Computed values

formula & space group & system & method & remark & result \\
\hline
ordered W$_{0.25}$Mo$_{0.75}$Se$_2$ & Pmm2 & ε = +2.25% along [100], all other strain components zero & GFN1-xTB (tight binding) & doubtful: it relaxed to a cell whose proportions differ from the given one's by over 8% & strain-induced change in total energy 4.082 meV/atom; stress along the uniaxial loading direction (positive for tension) 2.877 GPa \\
TaRu & R-3m & - & DFT-PBEsol & - & formation enthalpy 0.02 eV per atom \\
Li$_6$CoCl$_8$ Suzuki phase & - & - & DFT-PBE & - & highest spin moment of any atom 2.499 μB \\
Ta$_2$InSnS$_4$ & P$\bar{6}$m2 & +1.5% [0001] uniaxial strain & PET-OMat-S (machine-learned potential) & - & average volume per atom 21.7 A^3/atom \\
Ni5Au3 & I4/mmm & -2% biaxial strain in the (110) plane & DFT-PBE & - & unit-cell parameter a 5.485 Å; lattice parameter c 7.127 Å; ρ$_{calc}$ 13.71 g/cm^3; average nearest-neighbor distance 2.601 Å; distance from nickel to the closest atom in its first coordination shell 2.601 Å; maximum first-shell bond length around nickel 2.743 Å \\
NaZn$_2$Ta$_3$O$_{10}$ & P4/mmm & - & DFT-PBE & without LO-TO splitting & maximum zone-center phonon frequency (no LO-TO splitting) 882 1/cm \\
WMoSe4 & - & sheet, +2.4% uniaxial strain in its plane, at right angles to a shortest lattice vector & LAK & - & electron affinity 3.74 eV \\
FeCoPtNi & Pm & -2.25% [100] uniaxial strain & DFT-PBEsol & - & average volume per atom 11.9 A^3/atom \\
ZrTiO4 & I-4m2 & +0.8% biaxial strain in the (001) plane & DFT-PBE & - & average volume per atom 13.2 A^3/atom \\
LiAgIn2Se4 & I-4 & - & DFT-PBEsol & - & average electron effective mass 0.11 m0 \\
ordered LiTa$_{0.5}$Nb$_{0.5}$O$_3$ & R3 & +1.2% [11$\bar{2}$0] uniaxial strain & DFT-PBEsol & - & theoretical bandgap 3.43 eV \\
ordered KTa$_{0.5}$Nb$_{0.5}$O$_3$ & P4/mmm & [001], [100] shear strain component = +5.4% & PBEsol0 & - & theoretical direct band gap 3.954 eV \\
Zn2SSe & P3m1 & +2.25% biaxial strain in the (0001) plane & LAK & - & average electron effective mass 0.19 m0 \\
ordered Sc$_{0.75}$In$_{0.25}$N & I4/mmm & - & DFT-PBE & - & average volume per atom 11.9 A^3/atom \\
ordered Sr$_{0.5}$Ba$_{0.5}$ZrO$_3$ & Pmm2 & - & DFT-PBE & - & formation enthalpy -3.29 eV per atom \\
AgCu$_5$Sn$_2$ & Pmm2 & biaxially strained by +0.8% in the (001) plane & DFT-PBEsol & - & theoretical bandgap 0.00 eV \\